Simulation summary

* HgMgTe₂ (#15): r2SCAN+rVV10 Hg quadrupolar coupling constant C_Q (absolute value) 537 MHz, highest pure quadrupole resonance frequency of mercury 269 MHz